Computed values

According to HSE06 on r²SCAN geometries, an O atom (bonded to 1 In, 1 Ga and 2 Zn; to 2 In, 1 Ga and 1 Zn without the defect; 3.69 Å from the defect) at an O vacancy (charge +2; the missing O was bonded to 3 In; nearest metals In at 2.1 Å, In at 2.2 Å, In at 2.2 Å, Zn at 3.0 Å and In at 3.2 Å) in am-InGaZnO4 (remark: such values missed their lab check; a learned potential made the glass) has a ¹⁷O QCC (C_Q) of -4.23 MHz.
At the HSE06 on r²SCAN geometries level, an O atom (bonded to 2 In and 2 Zn; 3.28 Å from the defect) at an O vacancy (charge 0; the missing O was bonded to 1 In and 3 Zn; nearest metals Zn at 1.8 Å, Zn at 1.8 Å, Zn at 1.8 Å, In at 2.2 Å and Zn at 3.1 Å) in amorphous In-Zn oxide (In:Zn = 1:3) (remark: such values missed their lab check; a learned potential made the glass; includes a lasting rearrangement of the glass) shows a ¹⁷O QCC (C_Q) of 1.70 MHz.